Computed values

* cubic aluminium antimonide, Re substitutional on Al, on 1 of 16 sublattice sites: r2SCAN0 calculated largest energy gap near the Fermi level 2.072 eV, calculated ε(lowest unoccupied) − ε(highest occupied) 2.072 eV; vs experiment: undoped AlSb (zincblende, F-43m): band gap = 1.6 eV (0 K)